A neutral hydrogen interstitial defect (H$_{i}$) in spinel cadmium gallium oxide (28-atom supercell, referenced to the pure elements) was studied in MACE-MPA-0+D3(BJ) (machine-learned potential), where its formation energy equals 0.60 eV.
A neutral missing hafnium atom (VHf) (site 2 of 2) in Hf$_{2}$ZrSe$_{3}$Te$_{3}$ in P3m1 (36-atom supercell, referenced to the pure elements) was studied in r2SCAN (remark: doubtful: it includes the strain energy of another functional's geometry), where its formation energy equals 4.95 eV.
A neutral C vacancy in HfZrC2 in R-3m (28-atom cell, from the pure elements) was studied in MACE-MPA-0 (machine-learned potential), where its formation energy equals 1.12 eV.
A neutral missing niobium atom (Va$_{Nb}$) in Nb$_{2}$VSi$_{6}$ in C222 (36-atom supercell, referenced to the pure elements) was studied in PET-OMat-S (machine-learned potential), where its formation energy equals 3.88 eV.
Within PET-OMAD-S+D3(BJ) (machine-learned potential), a neutral Te interstitial in W4Se5Te3 in P3m1 (36-atom cell, from the pure elements) (remark: doubtful: the cells may differ in a second way, such as a distortion that only some of them made, so their differences needn't come from the stated change) is found to have a formation energy of 3.31 eV.
Within PET-OMat-S (machine-learned potential), a neutral C-on-Si antisite (site 5 of 5) in Si5C3Ge2 in R3m (30-atom cell, from the pure elements) is found to have a formation energy of 4.19 eV.
Within vdW-DF-cx, a neutral Ba vacancy in BaAl2B2O7 in R32 (48-atom cell, from the pure elements) (remark: doubtful: it includes the strain energy of another functional's geometry) is found to have a formation energy of 11.30 eV.
A neutral oxygen interstitial defect (O$_{i}$) in ordered HgS$_{0.5}$Se$_{0.5}$ in P3m1 (in-plane strain: -0.75% biaxial, plane: (0001), cell size: 36 atoms, μ$_{i}$ = μ$_{i}$(pure element)) was studied in LDA (remark: doubtful: it includes the strain energy of another functional's geometry), where its formation energy equals -0.76 eV.
A neutral Ge vacancy (site 4 of 6) in Sn5SiGe6 in P3m1 (36-atom cell, from the pure elements) was studied in SCAN (remark: doubtful: it includes the strain energy of another functional's geometry), where its formation energy equals 1.24 eV.
Within MACE-MPA-0 (machine-learned potential), a neutral N interstitial in WMo in Cmme (under -1.6% of biaxial strain in the (001) plane ({110} on the underlying cubic axes), 36-atom cell, W-rich) is found to have a formation energy of 1.46 eV.
A neutral Ge vacancy in alpha-GeTe in R3m (32-atom cell, Te-rich) was studied in PBE, where its formation energy equals 0.56 eV.
Within PBEsol, a neutral missing molybdenum atom (VMo) in Nb$_{3}$MoN$_{4}$ in Pmm2 (32-atom supercell, referenced to the pure elements) is found to have a formation energy of 1.35 eV.
Within PBE+D3(BJ), a neutral tin interstitial (Sn$_{i}$) in HfZrSnS$_{6}$ in P3m1 (36-atom supercell, referenced to the pure elements) is found to have a formation energy of 0.86 eV.
Within MACE-MPA-0 (machine-learned potential), a neutral Cs interstitial in vacancy-ordered double perovskite Cs2MoCl6 in Fm-3m (36-atom cell, from the pure elements) is found to have a formation energy of -2.12 eV.
Within MACE-MPA-0+D3(BJ) (machine-learned potential), a neutral missing magnesium atom (VMg) in ordered Mg$_{0.2}$Zn$_{0.8}$O in R$\bar{3}$m (40-atom supercell, referenced to the pure elements) is found to have a formation energy of 5.97 eV.
Within PET-OMat-S (machine-learned potential), a neutral missing selenium atom (VSe) in LiCuIn$_{2}$Se$_{4}$ in I$\bar{4}$ (32-atom supercell, referenced to the pure elements) is found to have a formation energy of 1.93 eV.
A neutral missing fluorine atom (VF) in fluorite calcium difluoride (24-atom cell, Ca-rich growth conditions) was studied in SevenNet-0+D3(BJ) (machine-learned potential), where its formation energy equals 1.04 eV.
A neutral boron interstitial (B$_{i}$) in TiNbB$_{2}$ in Amm2 (28-atom supercell, referenced to the pure elements) was studied in PET-MAD-S 1.6 (machine-learned potential), where its formation energy equals 2.53 eV.
Within PBE, a neutral missing tin atom (VSn) in a sheet of stannic selenide (SnSe$_{2}$) (36-atom cell, Se-rich growth conditions) is found to have a formation energy of 2.11 eV.
A neutral O vacancy (4-fold site) in ZrO2 in Pca21 (24-atom cell, O-rich) was studied in r2SCAN (remark: doubtful: it includes the strain energy of another functional's geometry), where its formation energy equals 6.27 eV.
Within PBEsol, a neutral carbon interstitial (C$_{i}$) in GeSi$_{4}$C in P3m1 (24-atom supercell, referenced to the pure elements) is found to have a formation energy of 2.48 eV.
Within PET-OMat-S (machine-learned potential), a neutral missing tellurium atom (VTe) (6-fold site) in a sheet of Sc$_{2}$SeTe$_{2}$ (35-atom supercell, referenced to the pure elements) is found to have a formation energy of 3.23 eV.
Within LDA, a neutral Co vacancy in CoPdTe4 in P2/m (24-atom cell, from the pure elements) is found to have a formation energy of 1.26 eV.
Within SevenNet-0 (machine-learned potential), neutral antisite zirconium on the cobalt sublattice (ZrCo) (site 1 of 2) in G-phase Zr$_{6}$Co$_{7}$Al$_{16}$ (29-atom supercell, referenced to the pure elements) is found to have a formation energy of 2.03 eV.
Within PET-OMat-S+D3(BJ) (machine-learned potential), a neutral zirconium interstitial (Zr$_{i}$) in ordered Hf$_{0.75}$Zr$_{0.25}$Se$_{2}$ in C2/m (24-atom supercell, referenced to the pure elements) is found to have a formation energy of -1.53 eV.
Within SevenNet-l3i5 (machine-learned potential), a neutral missing oxygen atom (VO) (site 4 of 4) in Mg$_{4}$GeSiO$_{8}$ in P3m1 (28-atom supercell, referenced to the pure elements) is found to have a formation energy of 4.16 eV.
Within SevenNet-l3i5 (machine-learned potential), neutral antisite germanium on the magnesium sublattice (GeMg) (site 1 of 2) in Mg$_{2}$GeSiO$_{6}$ in R3 (40-atom supercell, referenced to the pure elements) is found to have a formation energy of 5.28 eV.
A neutral N vacancy (site 3 of 4) in WMo7N8 in Pmm2 (32-atom cell, from the pure elements) was studied in PET-OMat-S (machine-learned potential), where its formation energy equals 1.23 eV.
Within PET-MAD-S 1.6 (machine-learned potential), a neutral missing silicon atom (VSi) (next to 5 Si, 2 Ta and 3 W) in TaW$_{3}$Si$_{8}$ in Pmmm (24-atom supercell, referenced to the pure elements) is found to have a formation energy of 2.06 eV.
Within optB88-vdW, a neutral Si vacancy (site 3 of 3) in TaSi3C4 in Cm (24-atom cell, from the pure elements) (remark: doubtful: it includes the strain energy of another functional's geometry) is found to have a formation energy of 0.54 eV.
A neutral missing tellurium atom (VTe) (next to 3 Sb) in ScGe$_{2}$SbTe$_{5}$ in P3m1 (36-atom supercell, referenced to the pure elements) was studied in SevenNet-0 (machine-learned potential) (remark: doubtful: it includes the strain energy of another functional's geometry), where its formation energy equals 1.19 eV.
A neutral missing oxygen atom (VO) (next to 1 Hf and 1 Zr) in ordered Hf$_{0.75}$Zr$_{0.25}$O$_{2}$ in I$\bar{4}$2m (24-atom supercell, referenced to the pure elements) was studied in SevenNet-l3i5+D3(BJ) (machine-learned potential), where its formation energy equals 6.26 eV.